Simulation summary

With r²SCAN + Landauer transport, we obtain for fcc Cu with N at its Σ7 (111) twist grain boundary (solute in interstitial positions, 0.86 per nm² of boundary area) (remark: this method missed its lab check on pure metals' clean boundaries; the solute changed the boundary's structure; may not be converged) a specific resistance added to the clean boundary's of 0.096 fΩ m², a specific resistance of 0.199 fΩ m², a mean electron reflection probability of 18.2 % and a Landauer conductance per area of 0.9133 ×10¹⁵ S/m².